amorphous Si3N4 with 4.3 NH2 and 4.3 NH per nm², reaction N-H* + Hf(OiPr)4 → N-Hf(OiPr)3* + iPrOH (Hf(OiPr)4 = tetraisopropoxohafnium) at a full inhibitor layer of acetic acid (bound by AcOH + NH2* → C2H3O2* + NH3; 4.3 per nm²), less one molecule per cell,, 1.16 nm² cell | ωB97M-V//r2SCAN+rVV10 (remark: not checked against measurements; its edge-sharing tetrahedra may be unusually reactive; one patch of a glass that a learned potential made; the slab has a lower form) | apparent barrier (transition state vs. separated reactants) -0.47 eV | increase in TS energy caused by the inhibitor, relative to the uninhibited surface, each at its best site 0.75 eV | energy change of reaction from isolated reactants to adsorbed products -0.96 eV | net reaction energy with reactants and products at infinite separation -0.70 eV
bare tungsten(110), reaction [CH3O3S]* + HfCp(NMe2)3 → NMe2* + [CH3O3S]Hf(C5H5)(NMe2)2* (HfCp(NMe2)3 = (cyclopentadienyl)tris(dimethylamido)hafnium) at a full inhibitor layer of methanesulfonic acid (bound by MeSO3H → CH3SO3* + ½ H2; 6.1 per nm²), 1.48 nm² of surface per supercell | optB88-vdW//r2SCAN+rVV10 (remark: not checked against measurements; from a constrained structure, not a true saddle) | apparent barrier (transition state vs. separated reactants) 8.28 eV | barrier height measured from the adsorbed state 9.30 eV
amorphous SiO₂ surface bearing 4.1 OH groups per nm², reaction [C4H6O2]H* + RuO4 → [C4H6O2]ORuO2(OH)* at a full inhibitor layer of butanoic acid (bound by nPrCOOH + OH* → C4H7O2* + H2O; 3.4 per nm²), 1.45 nm² of surface per supercell | rev-vdW-DF2//r2SCAN+rVV10 (remark: not checked against measurements; one patch of a glass that a learned potential made; the slab has a lower form) | apparent barrier (transition state vs. separated reactants) 0.62 eV | barrier height measured from the adsorbed state 1.03 eV | energy change of reaction from isolated reactants to adsorbed products -1.10 eV
amorphous HfO₂ surface bearing 6.7 OH groups per nm², reaction [C2H2N3]* + Hf(NMe2)4 → NMe2* + [C2H2N3]Hf(NMe2)3* (Hf(NMe2)4 = tetrakis(dimethylamido)hafnium) at a full inhibitor layer of 1,2,4-triazole (bound by triazole + OH* → C2H2N3* + H2O; 4.2 per nm²), 1.19 nm² of surface per supercell | r2SCAN+rVV10 (remark: not checked against measurements; an unconfirmed saddle; one patch of a glass that a learned potential made) | apparent barrier (transition state vs. separated reactants) -0.14 eV | barrier height measured from the adsorbed state 1.19 eV
bare ruthenium(0001), reaction [C5H6O2]H* + Hf(OtBu)4 → [C5H6O2]Hf(OtBu)3* + tBuOH (Hf(OtBu)4 = tetrakis(tert-butoxo)hafnium) at a full inhibitor layer of acetylacetone (enol) (bound by Hacac → C5H7O2* + ½ H2; 2.5 per nm²), 1.57 nm² of surface per supercell | r2SCAN+rVV10 (remark: not checked against measurements) | apparent barrier (transition state vs. separated reactants) -0.11 eV | barrier height measured from the adsorbed state 1.09 eV | energy change of reaction from isolated reactants to adsorbed products -0.67 eV | net reaction energy with reactants and products at infinite separation 0.32 eV
bare copper(111), reaction Ru(tmm)(CO)3 → Ru(tmm)(CO)2* + CO* (Ru(tmm)(CO)3 = tricarbonyl(trimethylenemethane)ruthenium) at a full inhibitor layer of 2,2,6,6-tetramethyl-3,5-heptanedione (enol) (bound by Hthd → C11H19O2* + ½ H2; 1.3 per nm²), 1.48 nm² of surface per supercell | optB88-vdW//r2SCAN+rVV10 (remark: not checked against measurements; the inhibitors move aside, over an unknown barrier; the top may be a constrained point on the way into the layer) | apparent barrier (transition state vs. separated reactants) 0.07 eV | increase in TS energy caused by the inhibitor, relative to the uninhibited surface, each at its best site 0.11 eV
amorphous Al2O3 with 7.2 OH per nm², reaction Mo(cht)(CO)3 → Mo(cht)(CO)2* + CO (Mo(cht)(CO)3 = tricarbonyl(cycloheptatriene)molybdenum) at a full inhibitor layer of acetylacetone (enol) (bound by Hacac + OH* → C5H7O2* + H2O; 3.6 per nm²), 1.11 nm² cell | HSE06-D3(BJ)//r2SCAN+rVV10 (remark: not checked against measurements; a surface atom is drawn up, over an unknown barrier; an unconfirmed saddle; one patch of a glass that a learned potential made; the slab has a lower form) | apparent barrier (transition state vs. separated reactants) 2.12 eV | barrier height measured from the adsorbed state 2.83 eV | increase in TS energy caused by the inhibitor, relative to the uninhibited surface, each at its best site 1.85 eV
bare TiN(100) slab, reaction [C4H7O]* + Ru(tmm)(CO)3 → [C4H7O]Ru(tmm)(CO)2* + CO (Ru(tmm)(CO)3 = tricarbonyl(trimethylenemethane)ruthenium) at a full inhibitor layer of butanal (bound by butanal → C4H7O* + ½ H2; 5.6 per nm²), 1.78 nm² of surface per supercell | optB88-vdW//r2SCAN+rVV10 (remark: not checked against measurements; an unconfirmed saddle) | apparent barrier (transition state vs. separated reactants) 2.25 eV